DFT results

Sr2Ca4TeSeS4 [#5]
functional: PET-MAD-S 1.6 (machine-learned potential)
bulk modulus B<sub>0</sub>: 51 GPa

hexagonal SrCu<sub>2</sub>Al<sub>3</sub> [P6/mmm]
functional: AM05
DOS within ~0.2 eV of E<sub>F</sub>: 0.308 states/eV per atom